r²SCAN, quasi-harmonic to first order gives TlUO₃ (Pm-3m) an average linear CTE at 300 K (r2SCAN) of 6.4 ppm/K, a mean linear CTE (300–1000 K, r2SCAN) of 7.0 ppm/K and a r2SCAN Grüneisen parameter γ at 300 K of 1.24.